Calculated properties

| Formula | Symmetry | Case | Theory | Remark | Result |
|---|---|---|---|---|---|
| step SiH3Cl* → SiH3* + Cl* on O-precovered CsCl-type RuSi(110) (Ru/Si termination, 13.4 O nm⁻²) | - | 0.97 nm² cell | r²SCAN+rVV10//rev-vdW-DF2 | the same calculation in rev-vdW-DF2 missed its lab check on clean surfaces' barriers; the layer has a lower arrangement that the search missed; the barrier may be too high, as the path starts above the reactants' lowest state; the surface itself rearranges; counts from the reactant's rearranged layer; the top may be too high, as its layer is in a higher form than the reactant's; may include a further rebuilding of the surface | transition-state energy referenced to the vapor-phase reactant 2.06 eV |
| reaction NiCp(NO)* → Ni(Cp)* + NO* on Ni/Si-terminated NiSi(111) precovered with 2.6 Si per nm² | - | 1.16 nm² cell | harmonic transition-state theory on optB88-vdW//rev-vdW-DF2 | the same calculation in rev-vdW-DF2 missed its lab check on clean surfaces' barriers; an adsorbed state may be short-lived; may be too fast, as any rise to the separated fragments isn't counted | log10 k_f(200 °C) in s⁻¹ 11.0; log10 k_f(300 °C) in s⁻¹ 11.3; log10 k_f(400 °C) in s⁻¹ 11.6 |
| bixbyite In2O3 | Ia-3 | Mn on In's site, C2-symmetric In site, charge +2, 2 unpaired electrons, no free-carrier scattering, 1e20 defects/cm³ | PBEsol (partly with r²SCAN force constants) + T-matrix and Boltzmann transport | the same calculation in r2SCAN missed its lab check on dopants that give free carriers; the defect's scattering is probably a little low; leaves out scattering by the defect's spin or reorientation | phonon thermal conductivity degradation (T = 300 K) 13 %; increase in thermal resistivity at room temperature 12 m K/kW |
| bcc W | - | migration of the Ni_W–V_W pair, path: the lowest for long-range travel | GGA-PBEsol | this method missed its lab check | E_m(ΔV/V_0 = -1.5%, hydrostatic strain) 1.587 eV; E_m(ΔV/V_0 = +1.5%, hydrostatic strain) 1.588 eV; E_m at -2% biaxial (110) in-plane strain, most favourable orientation 1.479 eV; E_m at +2% biaxial (110) in-plane strain, most favourable orientation 1.476 eV; migration energy at -1% strain under uniaxial stress along [100], most favorable orientation 1.575 eV; migration energy at +1% strain under uniaxial stress along [100], most favorable orientation 1.574 eV |
| monolayer of NbOI2-structured TaOClBr with its Cl above and its Br below | - | in a form with no polar shift, on the polar form's lattice | GGA-PBEsol | not checked against measurements; it has no polar well | energy difference ΔE (this structure minus the polar one) 0.01 meV per 8-atom cell |
| Na on Zr's site in amorphous Zr41Si11N48 | - | mean over sites | RPBE on r²SCAN geometries | not checked against measurements; a learned potential made the glass; some hops don't start from their lowest state; some hops differ from the host atom's; sites were chosen for an easy hop of the host's atom | E_b(solute–V_Zr), neighbouring pair, positive for attraction -0.74 eV |
| HfF4/HfN(100) with mixed Hf/N termination | - | - | detailed balance with unit sticking on optB88-vdW//rev-vdW-DF2 | the same calculation in rev-vdW-DF2 missed its lab check on binding energies | desorption rate constant at 200 °C, log10(k/s⁻¹) -19.0; desorption rate constant at 300 °C, log10(k/s⁻¹) -12.7; desorption rate constant at 400 °C, log10(k/s⁻¹) -8.4 |
| Be and Zr co-doped wurtzite AlN (12.5% and 12.5% of cation sites, respectively) | - | stress-free, one quasi-random Al36Be6Zr6N48 cell, lowest unconstrained path found for polarization reversal in 48 formula units | r²SCAN+rVV10 | not checked against measurements | ferroelectric switching barrier 55.5 meV per formula unit |
| Ce-substituted Zn2SnO4 (P4122) (3.12% Zn-site substitution, [Ce] = 7.7×10²⁰ cm⁻³) | - | periodic array of neutral dopants, site beside 4 O, at the undoped r2SCAN lattice, no spin-orbit coupling | r²SCAN | not checked against measurements; the relaxation didn't fully converge | mean energy of the lowest minority-spin Ce f level in the conduction band (above the valence band edge) 4.65 eV; bottom of the lowest minority-spin Ce f level in the conduction band (above the valence band edge) 4.41 eV; top of the lowest minority-spin Ce f level in the conduction band (above the valence band edge) 4.88 eV; filling of the lowest minority-spin Ce f level in the conduction band 0.0 %; share on Ce of the lowest minority-spin Ce f level in the conduction band 83 % |
| In-Ga-Zn oxide (amorphous, 1:4:1 metal atomic ratio) | - | Ga atom (bonded to 4 O; 3.30 Å from the defect) at interstitial H (charge +1; as a hydroxyl; nearest metals Zn at 2.4 Å, Ga at 2.5 Å, Ga at 2.5 Å, In at 2.7 Å and In at 2.8 Å) | r²SCAN | such values missed their lab check; a learned potential made the glass | C_Q(⁷¹Ga) -12.6 MHz; EFG asymmetry parameter η 0.24 |
| Cu(111) with no preadsorbed species | - | band of the symmetric C-H stretch of CH3 bonded to Si (3 modes per cell) at the reacting site after the step SiMe3(NMe2) → SiMe3* + NMe2*, 0.9 nm² cell | r²SCAN+rVV10 | such values missed their lab check in r2SCAN+rVV10; the product may have lower forms | lower end of the band's harmonic frequency range 2972 cm-1; highest harmonic frequency in the band 2977 cm-1 |
| wurtzite Al0.75Sc0.25N with Si on 8.33% of the cation sites and C on 8.33% of the anion sites | - | stress-free, one quasi-random Al32Sc12Si4C4N44 cell, uniform polarization reversal through the layered hexagonal structure | r²SCAN+rVV10 | - | volume per cation site (TS) 21.34 Å³; (c/a)_TS 1.289; computed band-gap energy (at the transition state) 1.8 eV |
| bare RuAl(110) | - | C atom (bonded to H, 2 C and Ru; C-C 1.50 to 1.51 Å, C-Ru 2.14 Å) of intact adsorbed RuCp2, coverage 1.00 per nm² | RPBE ΔSCF on r²SCAN+rVV10 geometries | its lab check passed, but had no case like this; partly dissociated, with a bond stretched by over 18%; at best metastable, as a reacted form is lower | BE(C 1s) relative to the Fermi edge with single-line experimental calibration 283.93 eV |
| hydroxylated anatase TiO2(001) surface (4.7 terminal OH/nm²) | - | Si atom (bonded to 2 N and 2 C) of intact adsorbed SiMe2(NMe2)2, coverage 0.78 per nm² | PBEsol ΔSCF on r²SCAN+rVV10 geometries | not checked against measurements; the real surface's full reconstruction is left out; at best metastable, as a reacted form is lower | Si 2p3/2 BE shift vs. Si bonded to 2 N and 2 C in Me2Si(NMe2)2(g) 0.13 eV |
| zinc-blende AsGa | - | Pt_Ga center, charge +1, spin 1, about Cs symmetry, nucleus: As with 1 Pt at 2.44 Å and 3 Ga at 2.47 to 2.48 Å, 2.44 Å from the atom with the most spin | DD-PBE0 on HSE06 geometries | the ground state is unsure; sensitive to the k-mesh; the isotropic part lacks core polarization | isotropic hyperfine coupling to arsenic-75 92.8 MHz; axial component T of the As-75 hyperfine tensor (A∥ = a_iso + 2T) 32.8 MHz |
| Si(100)-(2×1), with one OH and one H on each dimer, and every OH on the same side of the row | - | band of the O-H stretch of OH bonded to Si (2 modes per cell) at the reacting site before the step O-H* + MoO2Cl2 → O-MoO2Cl* + HCl, 1.2 nm² cell | r²SCAN+rVV10 | not checked against measurements | I_IR per cell (E ⊥ surface) 41 km/mol |